Computed values

Within AM05, La3Cr2N6 [I4/mmm] (spins alternating (100) planes) (remark: doubtful: a label or description may not fit the structure that was computed) is found to have a largest local spin magnetic moment μ_spin of 0.818 μB.

MnFe₂Pt₂Co [P4/mmm] was studied in r2SCAN meta-GGA, where its volume equals 13.5 Å³ per atom.